First-principles data

r2SCAN meta-GGA gives Sn4BiTe5 [I4/m] a V/N of 33 Å3/atom.